We ran PBE0-D3(BJ)/SMD//B3LYP-D4 on HF-facilitated water attack on cluster-modeled SiO2 (Si(OH)2F-OSi(OH)3) with Si-O bond rupture in an aqueous medium (explicit solvation by 3 further H2O, 1 mol dm⁻³ etchant, by an associative mechanism) (remark: this method missed its lab check) and found that its Gibbs energy of the reactant complex relative to the separated reactants (25 °C) is 6.5 kJ/mol, its Gibbs energy of the intermediate relative to the separated reactants (adduct, 25 °C) is 43.1 kJ/mol, its Gibbs energy of the second transition state relative to the separated reactants (Si-O breaks and 3 H transfers, 25 °C) is 78.1 kJ/mol and its Gibbs energy of the product complex relative to the separated reactants (25 °C) is 18.3 kJ/mol.
We ran transition-state theory on optB88-vdW//r²SCAN+rVV10 on the reaction Si-H* + aniline → Si-NHPh* + H2 on 4H-SiC(0001), with one H on each top Si atom (0.98 nm² cell, gas at 10 Pa) (remark: not checked against measurements; on the hexagonally stacked one of this polytype's two terraces) and found that its log10 of the rate constant of desorption of the gaseous product in s⁻¹ (250 °C) is 12.0.
When the reaction AlH2(acac)* → AlH(acac)* + H* on Al/Ni-terminated NiAl(110) (acac: acetylacetonate) is calculated with harmonic transition-state theory on r²SCAN+rVV10//rev-vdW-DF2 (remark: the same calculation in rev-vdW-DF2 missed its lab check on barriers), the log10 of the forward rate constant in s⁻¹ (200 °C) is 13.0, the log10 of the forward rate constant in s⁻¹ (300 °C) is 13.1, the log10 of the forward rate constant in s⁻¹ (400 °C) is 13.1, the log10 of the backward rate constant in s⁻¹ (300 °C, per site at unit coverages) is 11.2 and the log10 of the reaction probability per collision from the gas (300 °C) is 0.0.
We ran r²SCAN-D4//PBE0-D3(BJ) on the gas-phase reaction SiEt4 + HF → SiEt3F + C2H6 (remark: not checked against measurements; the barrier from the reactants' complex may be much higher) and found that its activation enthalpy at 298 K (one step, from separated reactants) is 127.4 kJ/mol.
When the gas-phase reaction Zr(NMe2)3(NEt2) → ZrH(NMe2)3 + EtN=CHMe is calculated with ωB97M-V//PBE0-D3(BJ) (remark: not checked against measurements), the reaction enthalpy at 298 K is 169.5 kJ/mol, the Gibbs energy of reaction at 298 K and 1 bar is 115 kJ/mol, the Gibbs energy of reaction at 500 K and 1 bar is 75 kJ/mol and the Gibbs energy of reaction at 700 K and 1 bar is 34 kJ/mol.
When the reaction Ru(EtCp)(dmpd)* → Ru(EtCp)* + dmpd* on Ru(10-15) (dmpd: 2,4-dimethylpentadienyl) is calculated with rev-vdW-DF2 (remark: this method missed its lab check; the barrier may be far too high, as the path may not begin at the reactant's lowest pose), the activation barrier from the adsorbed reactant is 0.58 eV and the energy of the transition state relative to the gas-phase reactant is -3.55 eV.
When a surface Ta atom (bonded to 5 N, and to C of the adsorbate; 0.6 Å below the adsorbate-free surface's top heavy atom; one of 2 alike) beside intact adsorbed acetylacetone (enol) on clean cubic TaN(100) in a distorted geometry (surface coverage 0.65 nm⁻²) is calculated with PBEsol ΔSCF on r²SCAN+rVV10 geometries (remark: its lab check passed, but had no case like this; the thin slab distorts; the surface is metastable, as it has a lower form; the slab is probably too thin, so it may be 0.4 eV off; at best metastable, as a reacted form is lower), the core-level Ta 4f7/2 binding-energy shift (relative to the substrate's own line) is -0.29 eV.
We ran r²SCAN on Hf0.5Zr0.5O2:Ce (3.12 cat%) in the monoclinic P21/c phase (fully relaxed Zr16Hf15CeO64 supercell, one special quasi-random structure) and found that its mean static permittivity (at fixed strain) is 19.3, its lowest principal static permittivity (at fixed strain) is 16.1, its middle principal static permittivity (at fixed strain) is 20.1 and its highest principal static permittivity (at fixed strain) is 21.9.
We ran PBEsol ΔSCF on r²SCAN+rVV10 geometries on a surface O atom (bonded to Si, and to Si of the adsorbate; 0.4 Å below the adsorbate-free surface's top heavy atom) beside the adsorbed product of the step O-H* + SiPh(OMe)3 → O-Si(OMe)3* + C6H6 on amorphous SiO2 with 4.1 OH groups/nm² (surface coverage 0.69 nm⁻²) (remark: its lab check passed, but had no case like this; one small patch, and a learned potential made the glass; the surface is metastable, as it has a lower form; the product may have lower forms) and found that its core-level O 1s binding energy (from the vacuum level of the adsorbate-free surface, calibrated to one measured line) is 538.16 eV and its core-level O 1s binding-energy shift (relative to the substrate's own line) is 0.00 eV.
When Pca2₁ HfO2 with 6.25% Ni on cation sites, compensated by vacancies on 3.12% of O sites (fully relaxed Hf30Ni2O62 supercell, one special quasi-random structure) is calculated with r²SCAN+rVV10 (remark: not checked against measurements), the Hill bulk modulus is 218 GPa and the Hill shear modulus is 104 GPa.
We ran B2GP-PLYP-D3(BJ)//ωB97X-D3(BJ) on gas-phase GaHBr2 fragmenting into GaHBr and atomic bromine (remark: not checked against measurements) and found that its bond dissociation energy at 0 K is 3.73 eV.
We ran harmonic transition-state theory on rev-vdW-DF2 on the reaction Ni(tmeda)Cl* → Ni(tmeda)* + Cl* on Ni/Si-terminated NiSi(111) (tmeda: tetramethylethylenediamine) (remark: this method missed its lab check on barriers; no saddle, as the path falls straight to the products) and found that its log10 of the forward rate constant in s⁻¹ (200 °C) is 12.7, its log10 of the forward rate constant in s⁻¹ (300 °C) is 12.7, its log10 of the forward rate constant in s⁻¹ (400 °C) is 12.7 and its log10 of the backward rate constant in s⁻¹ (300 °C, per site at unit coverages) is 5.3.